DFT results

Q: What does MACE-MPA-0 (machine-learned potential) give for BiCaSrKO5 (Imm2, No. 44)?
A: The enthalpy of formation is -2.1 eV/atom.

Task: estimate the MACE-MPA-0 (machine-learned potential) result for Au5Zn2Ga2 intermetallic (C2/m, No. 12).
Answer: enthalpy of formation -0.2 eV/atom

Task: estimate the SCAN result for Mg6Se4TeS (Cm, No. 8) (remark: doubtful: it includes the strain energy of another functional's geometry).
Answer: enthalpy of formation -1.4 eV/atom

Q: What does mBEEF give for FrK2NbO4 (I-42m) (remark: doubtful: it includes the strain energy of another functional's geometry)?
A: The enthalpy of formation is -2.5 eV/atom.

Task: estimate the MACE-MPA-0+D3(BJ) (machine-learned potential) result for Al3PAs2 (Imm2, No. 44).
Answer: enthalpy of formation -0.5 eV/atom

Q: What does rMS-RPBEl give for Hg3Zn2Te5 (I-4m2) (remark: doubtful: it includes the strain energy of another functional's geometry)?
A: The enthalpy of formation is -0.3 eV/atom.

Q: What does r2SCAN give for CaIrSn (P4/nmm)?
A: The enthalpy of formation is -0.6 eV/atom.

Task: estimate the PBEsol result for ScLiNaSbS4 (P2/m, No. 10).
Answer: enthalpy of formation -1.2 eV/atom

Q: What does HSE06 give for RuNiGaAl intermetallic (Pmmm, No. 47)?
A: The enthalpy of formation is -0.7 eV/atom.

Measurements on SrI2 (Pbca) find a formation enthalpy of -568 kJ/mol (orthorhombic).
Q: What does r2SCAN+D3(BJ) give for the strontium iodide SrI2 (Pbca, No. 61)?
A: The enthalpy of formation is -2.2 eV/atom.

Q: What does PBEsol give for RhAu4 intermetallic (I4/m, No. 87)?
A: The enthalpy of formation is 0.1 eV/atom.

Q: What does PET-OMat-S (machine-learned potential) give for La8GeSe4S3 (R-3m, No. 166)?
A: The enthalpy of formation is -1.9 eV/atom.

Task: estimate the rev-vdW-DF2 result for ordered Pd4Te0.5S0.5 (P-4, No. 81).
Answer: enthalpy of formation -0.2 eV/atom

Q: What does HSE06+D3(BJ) give for an atomically thin sheet of TiGeTe6 (C2/m, No. 12) (1 layer) (remark: doubtful: it includes the strain energy of another functional's geometry)?
A: The enthalpy of formation is -0.2 eV/atom.

Task: estimate the WC result for Na3Ba3SbBi2 (P-62m).
Answer: enthalpy of formation -0.9 eV/atom

Task: estimate the PET-OMat-S (machine-learned potential) result for the titanium tantalum niobium carbide TiTa2NbC4 (I-4m2, No. 119).
Answer: enthalpy of formation -0.7 eV/atom

Task: estimate the LDA result for Sc4IrNi2Cu intermetallic (R-3m, No. 166) (remark: doubtful: it includes the strain energy of another functional's geometry).
Answer: enthalpy of formation -0.6 eV/atom

Task: estimate the PBEsol result for In2GeS (I-42d, No. 122).
Answer: enthalpy of formation -0.2 eV/atom

Q: What does optPBE-vdW give for the lead telluride Pb8Te (I4/mmm, No. 139) (remark: doubtful: it includes the strain energy of another functional's geometry)?
A: The enthalpy of formation is 0.0 eV/atom.

Task: estimate the SevenNet-0 (machine-learned potential) result for BaCaY4O8 (F-43m).
Answer: enthalpy of formation -3.3 eV/atom

Task: estimate the MACE-MPA-0 (machine-learned potential) result for ordered Mg0.5Hg0.5Se (Cm, No. 8).
Answer: enthalpy of formation -0.7 eV/atom

Q: What does HSE06 give for the strontium titanium manganese selenide Sr2TiMnSe6 (P-3m1, No. 164) (remark: doubtful: it includes the strain energy of another functional's geometry)?
A: The enthalpy of formation is -1.3 eV/atom.

Q: What does HSE06 give for Ge2SbTeSe2 (Pm) (remark: doubtful: it includes the strain energy of another functional's geometry)?
A: The enthalpy of formation is -0.1 eV/atom.

Task: estimate the SevenNet-0 (machine-learned potential) result for the titanium platinum oxide TiPtO4 (I41md, No. 109).
Answer: enthalpy of formation -1.8 eV/atom

Q: What does revTPSS give for the barium iodide BaI4 (P-1, No. 2) (remark: doubtful: it includes the strain energy of another functional's geometry)?
A: The enthalpy of formation is -1.3 eV/atom.

Task: estimate the SCAN+rVV10 result for the zirconium tantalum sulfide Zr4TaS10 (C2/m, No. 12) (remark: doubtful: it includes the strain energy of another functional's geometry).
Answer: enthalpy of formation -1.7 eV/atom

Task: estimate the r2SCAN result for the titanium gallium antimonide Ti5GaSb2 (I4/mcm, No. 140).
Answer: enthalpy of formation -0.6 eV/atom

Q: What does HSE06 give for Zr3TiO8 (Cm)?
A: The enthalpy of formation is -3.5 eV/atom.

Q: What does r2SCAN give for the calcium nickel sulfide Ca4NiS6 (R-3c, No. 167)?
A: The enthalpy of formation is -1.7 eV/atom.

Q: What does TM give for the scandium iridium boride Sc2Ir6B (Fm-3m, No. 225)?
A: The enthalpy of formation is -0.7 eV/atom.

Task: estimate the SevenNet-0 (machine-learned potential) result for Ni5Cu6 (C2/m).
Answer: enthalpy of formation 0.0 eV/atom

Task: estimate the rev-vdW-DF2 result for PdSiS3 (C2/m).
Answer: enthalpy of formation -0.6 eV/atom